Calculated properties

Q: What does r2SCAN+rVV10 give for Al5 Ga2 Te10 (space group R3, #146)?
A: The density is 4.74 g/cm³, the energy above competing phases is 7 meV/atom and the cohesive energy is 3.40 eV/atom.